Computed values

According to r²SCAN, Fe₂Ni₃Al (Cmmm, orthorhombic) has a density of 7.67 g/cm³, an energy above competing phases of 51 meV/atom, a cohesive energy of 4.73 eV/atom and a states at Fermi level of 0.54 per eV per atom. According to r2SCAN+U, ZnCr(BO3)2 (R-3) has a density of 4.43 g/cm³ and an energy above competing phases of 71 meV/atom. According to r²SCAN, InAlN2 (I-42d) has a density of 5.54 g/cm³, an energy above competing phases of 35 meV/atom and a cohesive energy of 4.72 eV/atom. According to r²SCAN, zinc-blende ZnTe has a density of 5.61 g/cm³, an energy above competing phases of -402 meV/atom and a cohesive energy of 2.44 eV/atom. Experiment gives it a density of 5.72 g/cm³ (cubic, 298 K) and a cohesive energy of 2.28 eV per atom (printed per chemical bond, four bonds per atom pair). According to r²SCAN, Na3Li3Ge2 (P63/mcm) has a density of 2.40 g/cm³, an energy above competing phases of 135 meV/atom, a cohesive energy of 2.09 eV/atom and a states at Fermi level of 0.20 per eV per atom. According to vdW-DF-cx, ScInSe2 (R-3m) has a density of 5.37 g/cm³ and an energy above competing phases of 3 meV/atom. According to r²SCAN, TbAl (Pm-3m) has a density of 6.60 g/cm³, an energy above competing phases of 40 meV/atom and a states at Fermi level of 0.30 per eV per atom. In experiments on TbAl (Pbcm), the density is 6.621 g/cm³ (X-ray density). According to r²SCAN, ZnAlAsSe (Pmm2, orthorhombic) has a density of 4.48 g/cm³ and a cohesive energy of 3.31 eV/atom. At the r2SCAN+rVV10 level, NH₄Al₆(C₃H₆ON₅)F₂₀·H₂O (P1, triclinic) shows a density of 2.57 g/cm³, an energy above competing phases of 40 meV/atom and a cohesive energy of 4.84 eV/atom. At the r2SCAN+U level, β-V₂O(PO₄) (I4₁/amd, tetragonal) shows a density of 3.92 g/cm³, an energy above competing phases of -32 meV/atom and a states at Fermi level of 0.06 per eV per atom. At the r²SCAN level, anatase-type ZrO₂ shows a density of 4.75 g/cm³, an energy above competing phases of 48 meV/atom and a cohesive energy of 7.48 eV/atom. Experiment gives ZrO2 (monoclinic, P21/c) a density of 5.89 g/cm³ (298 K). Experiment gives ZrO2 (phase not stated) a cohesive energy of 7.573 eV per atom (heats of formation). At the r²SCAN level, Ca₆Ta₇N₁₄ (P6₃/m, hexagonal) shows a density of 8.51 g/cm³, an energy above competing phases of 138 meV/atom, a cohesive energy of 6.31 eV/atom and a states at Fermi level of 0.15 per eV per atom.